Simulation summary

| compound | system | theory | remark | result |
|---|---|---|---|---|
| Si(110) terminated by one H atom per outermost Si atom | reaction Si-H* + MoO2Cl2 → Si-MoO2Cl* + HCl (ligand exchange on a hydrogen-ended surface), A = 1.25 nm² per surface cell | HSE06-D3(BJ)//r2SCAN+rVV10 | not checked against measurements | adsorption energy of the reactant before it reacts (negative values mean binding) -0.49 eV; ΔE_rxn from the separated reactants to the separated products 0.48 eV; ΔE_rxn from the separated reactants to the adsorbed products, prior to desorption 0.28 eV; desorption energy of the gas-phase product 0.19 eV |
| α-cristobalite SiO₂(101) surface with a single-silanol density of 4.9 nm⁻² | reaction O-H* + BCl3 → O-BCl2* + HCl (first ligand exchange), A = 1.63 nm² per surface cell | ωB97M-V//r2SCAN+rVV10 with a CCSD(T) cluster correction | not checked against measurements | adsorption energy of the reactant before it reacts (negative values mean binding) -0.67 eV |